Simulation summary

Sc<sub>4</sub>SiSe<sub>3</sub> (I4/mmm, No. 139) by phonons alone in r2SCAN, at 300 K -> mean free path of electrons at 300 K 7.6 nm, phonon-limited resistivity at 300 K in r2SCAN, with any correction for spin-orbit coupling 23.32 μΩ cm
BeTaB (P6<sub>3</sub>/mmc, No. 194) by phonons alone in PBEsol, at 300 K -> mean free path of electrons at 300 K 40.4 nm
MoRu6Al5 (Immm) by phonons alone in r2SCAN, at 300 K -> mean free path of electrons at 300 K 13.7 nm, phonon-limited resistivity at 300 K 14.20 μΩ cm
Ti5Ag2C3 (R-3m) by phonons alone in PBEsol, at 300 K -> mean free path of electrons at 300 K 4.4 nm
NaNiGa2Al4 (P4/mmm) by phonons alone in PBEsol, at 300 K -> mean free path of electrons at 300 K 12.5 nm
NiSmC<sub>2</sub> (Amm2, No. 38) by phonons alone in PBEsol, at 300 K -> mean free path of electrons at 300 K 3.4 nm
Na2BaO (I4/mmm) by phonons alone in PBEsol, at 300 K -> mean free path of electrons at 300 K 27.0 nm
Zn<sub>2</sub>La<sub>4</sub>O (I4/mmm, No. 139) by phonons alone in r2SCAN, at 300 K -> mean free path of electrons at 300 K 6.8 nm, phonon-limited resistivity at 300 K in r2SCAN, with any correction for spin-orbit coupling 52.69 μΩ cm
Mg<sub>3</sub>ScB<sub>8</sub> (P6/mmm, No. 191) by phonons alone in PBEsol, at 300 K -> mean free path of electrons at 300 K 14.7 nm
PdCuTe<sub>2</sub> (P-3m1, No. 164) by phonons alone in PBEsol, at 300 K -> mean free path of electrons at 300 K 7.7 nm
Al<sub>5</sub>Zr<sub>2</sub>Si (P-4m2, No. 115) by phonons alone in PBEsol, at 300 K -> mean free path of electrons at 300 K 18.8 nm
perovskite NiCaH<sub>3</sub> by phonons alone in PBEsol, at 300 K -> mean free path of electrons at 300 K 57.5 nm